Simulation summary

reaction of WBr3I2 with HI to form WBr2I3 and HBr in the gas phase
functional: ωB97X-D3(BJ)
W–I internuclear separation for the new bond in the first-listed product: 2.58 Å
Mayer bond order of the new W-I bond in the first product: 1.22
q_Hirshfeld(W) in product 1: 0.29 e
length of the new hydrogen–bromine bond in the second reaction product: 1.42 Å
Mayer bond order of the second product's new hydrogen–bromine bond: 0.99

reaction of WBr4I with HI to form WBr3I2 and HBr in the gas phase
functional: ωB97X-D3(BJ)
W–I internuclear separation for the new bond in the first-listed product: 2.57 Å
Mayer bond order of the new W-I bond in the first product: 1.25
q_Hirshfeld(W) in product 1: 0.32 e
length of the new hydrogen–bromine bond in the second reaction product: 1.42 Å
Mayer bond order of the second product's new hydrogen–bromine bond: 0.99